DFT results

Cd in Fm-3m, no. 225
functional: PET-OMat-S (machine-learned potential)
second-order elastic constant C11: 57.88 GPa
second-order elastic constant C12: 29.34 GPa
second-order elastic constant C44: -3.50 GPa

GaSn2 in Fm-3m, no. 225
functional: DFT (PBE)
second-order elastic constant C11: 48.61 GPa
second-order elastic constant C12: 37.49 GPa
second-order elastic constant C44: -4.00 GPa

V2C in Fd-3m, no. 227
functional: DFT (PBEsol)
remark: doubtful: the cell is unstable against strain in DFT
second-order elastic constant C11: 132.4 GPa
second-order elastic constant C12: 262.9 GPa
second-order elastic constant C44: 79.93 GPa

NbW3 in Pm-3m, no. 221, lattice parameters set to NbZn3 values
functional: PET-OMat-S (machine-learned potential)
second-order elastic constant C11: 140.8 GPa
second-order elastic constant C12: 508.0 GPa
second-order elastic constant C44: -70.52 GPa

GeZrN2 in P-6m2, no. 187
functional: PET-OMAD-S (machine-learned potential)
second-order elastic constant C11: 73.77 GPa
second-order elastic constant C12: 285.8 GPa
second-order elastic constant C13: 39.64 GPa
second-order elastic constant C33: 275.4 GPa
second-order elastic constant C44: 44.47 GPa

bcc Co
functional: DFT (PBEsol)
remark: doubtful: the cell is unstable against strain in DFT
second-order elastic constant C11: 207.8 GPa
second-order elastic constant C12: 257.1 GPa
second-order elastic constant C44: 159.0 GPa

BaZnBiF in P4/nmm, no. 129
functional: DFT-LDA
remark: doubtful: the cell is unstable against strain in DFT
second-order elastic constant C11: 98.02 GPa
second-order elastic constant C12: 37.04 GPa
second-order elastic constant C13: 40.11 GPa
second-order elastic constant C33: 49.99 GPa
second-order elastic constant C44: -191.9 GPa

Pt in Fm-3m, no. 225
functional: GFN1-xTB (tight binding)
second-order elastic constant C11: 196.4 GPa
second-order elastic constant C12: 191.7 GPa
second-order elastic constant C44: -23.23 GPa
expt.: C11 346.7 GPa (fcc, 298 K), C12 250.7 GPa (fcc, 298 K), C44 76.5 GPa (fcc)

MgRu2 in Fd-3m
functional: SevenNet-0 (machine-learned potential)
second-order elastic constant C11: 163.7 GPa
second-order elastic constant C12: 170.8 GPa
second-order elastic constant C44: 43.07 GPa

Cu2S in Pn-3m
functional: PET-OMAD-S+D3(BJ) (machine-learned potential)
second-order elastic constant C11: 72.73 GPa
second-order elastic constant C12: 86.76 GPa
second-order elastic constant C44: -12.00 GPa

BaCu2PCl in I4mm, no. 107
functional: PET-OMat-S+D3(BJ) (machine-learned potential)
remark: doubtful: the cell is unstable against strain in DFT
second-order elastic constant C11: 92.92 GPa
second-order elastic constant C12: -10.42 GPa
second-order elastic constant C13: 10.31 GPa
second-order elastic constant C33: 39.39 GPa
second-order elastic constant C44: -7.74 GPa

BaAl2SnO6 in P4/mmm, no. 123
functional: rigid-ion Morse (force field)
second-order elastic constant C11: 207.1 GPa
second-order elastic constant C12: 226.2 GPa
second-order elastic constant C13: 134.1 GPa
second-order elastic constant C33: 304.0 GPa
second-order elastic constant C44: 89.31 GPa

ZnLi in Pm-3m, no. 221
functional: PET-MAD-S 1.6 (machine-learned potential)
second-order elastic constant C11: 34.03 GPa
second-order elastic constant C12: 37.23 GPa
second-order elastic constant C44: 44.83 GPa

K4Cd2CS2 in P4/mmm
functional: PET-MAD-S 1.6 (machine-learned potential)
second-order elastic constant C11: 31.82 GPa
second-order elastic constant C12: 16.50 GPa
second-order elastic constant C13: 14.03 GPa
second-order elastic constant C33: 38.78 GPa
second-order elastic constant C44: 4.03 GPa

KNbO2S in P4mm
functional: DFT (PBE)
second-order elastic constant C11: 154.6 GPa
second-order elastic constant C12: 71.54 GPa
second-order elastic constant C13: 34.95 GPa
second-order elastic constant C33: 55.56 GPa
second-order elastic constant C44: -0.71 GPa

AlIn3NSb3 in R3m, no. 160
functional: DFT (PBEsol)
remark: doubtful: the cell is unstable against strain in DFT
second-order elastic constant C11: 76.97 GPa
second-order elastic constant C12: 51.08 GPa
second-order elastic constant C13: 34.34 GPa
second-order elastic constant C33: 94.15 GPa
second-order elastic constant C44: -13.08 GPa

CuInCl4 in R-3m, no. 166
functional: MACE-MPA-0 (machine-learned potential)
second-order elastic constant C11: 22.22 GPa
second-order elastic constant C12: 23.58 GPa
second-order elastic constant C13: 9.47 GPa
second-order elastic constant C33: 26.09 GPa
second-order elastic constant C44: 9.43 GPa

fcc Ta
functional: revTPSS
remark: doubtful: the cell is unstable against strain in DFT
second-order elastic constant C11: 117.2 GPa
second-order elastic constant C12: 246.9 GPa
second-order elastic constant C44: 68.18 GPa

CdPbTe2 in P3m1, no. 156
functional: SevenNet-l3i5 (machine-learned potential)
second-order elastic constant C11: 35.30 GPa
second-order elastic constant C12: 21.53 GPa
second-order elastic constant C13: 20.47 GPa
second-order elastic constant C33: 44.29 GPa
second-order elastic constant C44: 0.34 GPa

MgPd3 in Pm-3m, on the lattice of MgPb3
functional: PET-OMat-S (machine-learned potential)
second-order elastic constant C11: -10.71 GPa
second-order elastic constant C12: -15.07 GPa
second-order elastic constant C44: -3.65 GPa

Hf3P2S3 in P-62m, no. 189
functional: SevenNet-l3i5 (machine-learned potential)
remark: doubtful: the cell is unstable against strain in DFT
second-order elastic constant C11: 219.6 GPa
second-order elastic constant C12: 105.7 GPa
second-order elastic constant C13: 46.45 GPa
second-order elastic constant C33: 134.6 GPa
second-order elastic constant C44: -519.5 GPa

InBN2 in P-6m2, no. 187
functional: PET-OMAD-S (machine-learned potential)
second-order elastic constant C11: -1446 GPa
second-order elastic constant C12: 1919 GPa
second-order elastic constant C13: 112.5 GPa
second-order elastic constant C33: 191.8 GPa
second-order elastic constant C44: 87.25 GPa

Cu5Co3 in Im-3m, no. 229
functional: EAM (force field)
second-order elastic constant C11: 112.4 GPa
second-order elastic constant C12: 128.1 GPa
second-order elastic constant C44: 93.28 GPa

PtNi4Si5 in P4/mmm, no. 123
functional: MACE-MPA-0 (machine-learned potential)
second-order elastic constant C11: 211.8 GPa
second-order elastic constant C12: 171.4 GPa
second-order elastic constant C13: 176.3 GPa
second-order elastic constant C33: 194.5 GPa
second-order elastic constant C44: -184.6 GPa